Task: estimate the r2SCAN+rVV10 result for L12 TiAl3 (Pm-3m).
Answer: density of electronic states g(E) within roughly 0.4 eV on either side of the Fermi level 0.515 states/eV per atom